First-principles data

* rhombohedral MgO2 in R-3m, no. 166: PBE a 3.204 angstrom, c-axis lattice parameter 10.46 angstrom, ρ 3.015 g/cc, average nearest-neighbour interatomic distance 1.693 angstrom, minimum nearest-neighbour distance for Mg 2.103 angstrom [measured: MgO2 (Pa-3): density 3.3 g/cm³]